When a niobium atom occupying a germanium lattice site in zinc-blende Ge0.5Si0.5 (F-43m, #216) (ordered model, q = -1, spin moment 2 μB) is calculated with PBEsol (partly with r2SCAN force constants) + T-matrix (remark: not checked against measurements; leaves out scattering by the defect's spin or reorientation; from a small supercell, whose images affect the defect strongly; the real, disordered material conducts heat much less well), the lowest resonant phonon-scattering frequency (sharp or broad, from the scattering phase shifts) is 2.1 THz.
We ran PBEsol (partly with r2SCAN force constants) + T-matrix on lithium at an interstitial site in bromellite (BeO) (in the q = +1 charge state) (remark: not checked against measurements; the defect's scattering is probably a little low; a charged defect's resonance can depend on the cell's size) and found that its lowest resonant phonon-scattering frequency (sharp or broad, from the scattering phase shifts) is 14 THz.
We ran r2SCAN + T-matrix on iron at an interstitial site in AlSb (F-43m, #216) (neutral charge state, spin magnetic moment 2 μB) (remark: not checked against measurements; leaves out scattering by the defect's spin or reorientation) and found that its lowest resonant phonon-scattering frequency (sharp or broad, from the scattering phase shifts) is 2.9 THz.
When an arsenic atom occupying a gallium lattice site in α-Ga2O3 (charge-neutral) is calculated with PBEsol (partly with r2SCAN force constants) + T-matrix (remark: not checked against measurements), the lowest resonant phonon-scattering frequency (sharp or broad, from the scattering phase shifts) is 3.3 THz.